Simulation summary

formula, system, method, remark, result
bare (111) surface of Cu2O, "ordered monolayer of the phosphonic acid C6H6F9O3P (R-PO(OH)2 → RPO3H* + H*, R = 1H,1H,2H,2H-perfluorohexyl, H* on a surface anion), packing density 2.15 molecules/nm², 2 per supercell", optB88-vdW on rev-vdW-DF2 geometries, "this kind of calculation missed its lab check; such changes were mostly too negative; a non-stoichiometric surface may be more stable; a proton has passed between the heads, so the equation gives their average form; includes a rearrangement of the surface", "change in work function on coating (the step in the vacuum level, with no band bending) -0.10 eV"
unmodified copper (111), "ordered monolayer of the alkyne C10H18 (R-C≡CH → RCC* + ½ H2, R = octyl), packing density 3.64 molecules/nm², 1 per supercell", rev-vdW-DF2, this kind of calculation missed its lab check; such changes were mostly too negative, change in work function on coating -1.75 eV
α-quartz SiO2(0001) with 9.7 geminal silanols per nm², "ordered monolayer of the silanetriol C6H7F9O3Si (O-H* + R-Si(OH)3 → O-Si(OH)2R* + H2O, R = 1H,1H,2H,2H-perfluorohexyl), 3.25 molecules per nm², 2 per cell", optB88-vdW on rev-vdW-DF2 geometries, this kind of calculation missed its lab check; such changes were mostly too negative; the silanes aren't cross-linked, "change in work function on coating (the step in the vacuum level, with no band bending) 1.04 eV"
clean (-111) surface of monoclinic HfO2, "ordered monolayer of the alcohol C10H5F17O (R-OH → RO* + H*, R = 1H,1H,2H,2H-perfluorodecyl, H* on a surface anion), packing density 2.29 molecules/nm², 1 per supercell", optB88-vdW on rev-vdW-DF2 geometries, this kind of calculation missed its lab check; such changes were mostly too negative, "change in work function on coating (the step in the vacuum level, with no band bending) -1.22 eV"